First-principles data

According to RPBE//rev-vdW-DF2, atomic O on the (0001) facet of Ru precovered with 1.9 N,N′-dimethylacetamidinate ligands per square nanometre (1.59 nm² cell, Me-amd: N,N'-dimethylacetamidinate) (remark: the same calculation in rev-vdW-DF2 missed its lab check on clean surfaces; the clean surface's cell may differ in width) has an adsorption energy penalty vs. the clean surface (positive = weaker binding) of 0.03 eV.